First-principles data

* cubic RuAl (Pm$\bar{3}$m, no. 221), randomly distributed Mg_Ru substitutional defects, 6.1 per 100 lattice sites, or 12% of the Ru sites: GGA-PBEsol typical nearest-neighbor distance d(Mg–Mg) 3.83 Å, typical nearest-neighbor distance from Mg to Ru 2.84 Å, typical nearest-neighbor distance from Mg to Al 2.68 Å, typical nearest-neighbor distance d(Ru–Ru) 2.97 Å, typical nearest-neighbor distance from Ru to Al 2.51 Å, typical nearest-neighbor distance d(Al–Al) 2.84 Å